Task: estimate the DFT-PBEsol result for FeNi3 [Fm-3m].
Answer: density of states N(E) averaged over approximately E<sub>F</sub> ± 0.4 eV 1.209 states/eV per atom, spin polarization ratio near the Fermi energy -51.08 % and maximum site-projected spin moment 2.776 μ_B
As measured, FeNi3 (Cu3Au type, Pm-3m) has an ordered moment of 2.97 μB (for Fe, ordered, neutron diffraction).

Q: What does MACE-MPA-0 (machine-learned potential) give for a Sn<sub>Al</sub> center in orthorhombic AlB<sub>2</sub>P<sub>2</sub>As [Imm2] (1 in every 5 substituted) (remark: doubtful: it relaxed to a cell whose proportions differ from the given one's by over 8%)?
A: The substitution energy is 1.08 eV.